Calculated properties

Within a mean-field microkinetic model on rev-vdW-DF2 (worse than guessing on published processes), thermal ALD of Ru on Ru(0001) using Ru(acac)2(CO)2 and HCOOH (doses: 10 Pa for 2 s then 100 Pa for 10 s, with 5 s purges, acac: acetylacetonate) (remark: this model missed its lab check; the model has no sink for the precursor's carbon, so any that stays limits growth; self-limited growth) is found to have a net per-cycle Ru growth at 400 °C of 2.2 atoms/nm².